DFT results

Q: What does optB88-vdW//rev-vdW-DF2 give for the splitting of adsorbed SiBr3Cl into adsorbed SiBr3 and one chlorine adatom on the silicon-terminated (10-11) plane of hexagonal MoSi2 (remark: the same calculation in rev-vdW-DF2 missed its lab check; the surface itself rearranges)?
A: The intrinsic activation energy of the surface step, from the adsorbed reactant is 0.84 eV and the transition-state energy relative to the gas-phase reactant is 0.19 eV.

Q: What does rev-vdW-DF2 give for NH3* dissociation to NH2* and H* on Ru(0001) with 1.9 preadsorbed methylcyclopentadienyl groups per nm² (surface cell area 1.59 nm²) (remark: this method missed its lab check on clean surfaces' barriers)?
A: The intrinsic activation energy of the surface step, from the adsorbed reactant is 1.05 eV and the Ea of the reverse step, with the products adsorbed apart as the reference is 1.43 eV.

Q: What does rev-vdW-DF2 give for ring-opening reaction of cyclo[CCCHCH(O)CH]* to adsorbed CHCCCHCHO over Ir(100) (remark: this method missed its lab check)?
A: The intrinsic activation energy of the surface step, from the adsorbed reactant is 1.05 eV.

Task: estimate the r²SCAN+rVV10//rev-vdW-DF2 result for the cyclo[CH(SiH2)CHCHCHCH]* → cyclo[CH(SiH)CHCHCHCH]* + H* step on C54-TiSi2(131) (Si/Ti termination, axes a < b < c) (remark: the same calculation in rev-vdW-DF2 missed its lab check; an adsorbate has partly split).
Answer: intrinsic activation energy of the surface step, from the adsorbed reactant 0.52 eV

Task: estimate the r²SCAN+rVV10//rev-vdW-DF2 result for the reaction Ni(tmeda)Cl2* → Ni(CH3N(CH2)CH2CH2N(CH3)CH3)Cl2* + H* on Al-terminated Ni2Al3(10-11) (tmeda: tetramethylethylenediamine) (remark: the same calculation in rev-vdW-DF2 missed its lab check; may be bound too weakly, as this method favours another spin; it probably has a faster way to split).
Answer: intrinsic activation energy of the surface step, from the adsorbed reactant 1.41 eV and transition-state energy relative to the gas-phase reactant -3.06 eV

Task: estimate the optB88-vdW//rev-vdW-DF2 result for the reaction Rh(CH2CHCHCH2)(Cp)* → Rh(cyclo[CCHCHCHCH])(CH2CHCHCH2)* + H* on Rh(111) precovered with 7.6 CO per nm² (surface cell area 1.57 nm²) (remark: the same calculation in rev-vdW-DF2 missed its lab check on clean surfaces' barriers; an adsorbate's ring lies on the surface, and has nearly left its metal; the barrier may be too low, as DFT didn't follow the whole path).
Answer: intrinsic activation energy of the surface step, from the adsorbed reactant 0.78 eV

Q: What does optB88-vdW//rev-vdW-DF2 give for the reaction MoH2Cp2* → MoH2(cyclo[CCHCHCHCH])(Cp)* + H* on Mo(110) precovered with 11.4 H per nm² (1.75 nm² cell) (remark: the same calculation in rev-vdW-DF2 missed its lab check on clean surfaces' barriers; an adsorbate's ring lies on the surface, and has nearly left its metal; an adsorbed state may be short-lived; the barrier may be far too high, as the path may not begin at the reactant's lowest pose)?
A: The intrinsic activation energy of the surface step, from the adsorbed reactant is 1.15 eV.

Q: What does r²SCAN+rVV10//rev-vdW-DF2 give for the reaction SiFCH3* → SiCH3* + F* on Co/Si-terminated CoSi2(110) (remark: the same calculation in rev-vdW-DF2 missed its lab check)?
A: The intrinsic activation energy of the surface step, from the adsorbed reactant is 0.67 eV.

Task: estimate the r²SCAN+rVV10//rev-vdW-DF2 result for CCCHCC(ads) → CCHCC(ads) + C(ads) on the mixed Al/Cu-terminated θ-CuAl2(101) surface (remark: the same calculation in rev-vdW-DF2 missed its lab check; the saddle has no imaginary mode on a rigid slab; the barrier may be too low, as DFT didn't follow the whole path).
Answer: intrinsic activation energy of the surface step, from the adsorbed reactant 1.88 eV

Q: What does RPBE//rev-vdW-DF2 give for the reaction Zr(CH3O)(MeCp)(CH3)* → Zr(CH3O)(CH3)* + (MeCp)* on Al-terminated D023-ZrAl3(110) (remark: the barrier may be too low, as DFT didn't follow the whole path; a much lower path may exist)?
A: The intrinsic activation energy of the surface step, from the adsorbed reactant is 1.36 eV.

Task: estimate the r²SCAN+rVV10//rev-vdW-DF2 result for splitting of chemisorbed CH2CHCH into adsorbed CHCHCH and a hydrogen adatom on Si-terminated Mo5Si3(110) (remark: the same calculation in rev-vdW-DF2 missed its lab check).
Answer: intrinsic activation energy of the surface step, from the adsorbed reactant 0.93 eV

Q: What does rev-vdW-DF2 give for the surface reaction cyclo[CH(SiI)CHCHCHCH]* → (Cp)* + SiI* over Ni/Si-terminated NiSi(010), axis setting b < a < c (remark: this method missed its lab check)?
A: The intrinsic activation energy of the surface step, from the adsorbed reactant is 0.67 eV.

Task: estimate the rev-vdW-DF2 result for the decomposition of adsorbed Al(acac)(N(CH3)2)2 to adsorbed Al(N(CH3)2)2 and adsorbed acetylacetonate on the Al/Ru-terminated (110) surface of RuAl (acac: acetylacetonate) (remark: this method missed its lab check).
Answer: intrinsic activation energy of the surface step, from the adsorbed reactant 0.69 eV and transition-state energy relative to the gas-phase reactant -2.27 eV

Task: estimate the RPBE//rev-vdW-DF2 result for the reaction Al(hfac)* → Al* + hfac* on Al/Cu-terminated η2-CuAl(001) (axes b < c < a) (hfac: hexafluoroacetylacetonate) (remark: the barrier may be too low, as DFT didn't follow the whole path).
Answer: intrinsic activation energy of the surface step, from the adsorbed reactant 1.41 eV

Task: estimate the rev-vdW-DF2 result for the reaction CoCp(CO)2* → Co(CO)2* + (Cp)* on Co/Si-terminated CoSi(100) precovered with 1.9 (Cp) per nm² (surface cell area 1.56 nm²) (remark: this method missed its lab check on clean surfaces' barriers; an adsorbed state may be short-lived; the barrier may be far too high, as the path may not begin at the reactant's lowest pose).
Answer: intrinsic activation energy of the surface step, from the adsorbed reactant 0.72 eV

Task: estimate the r²SCAN+rVV10//rev-vdW-DF2 result for splitting of chemisorbed PH2 into adsorbed PH and a hydrogen adatom on Al-terminated NiAl(100) (remark: the same calculation in rev-vdW-DF2 missed its lab check).
Answer: intrinsic activation energy of the surface step, from the adsorbed reactant 0.76 eV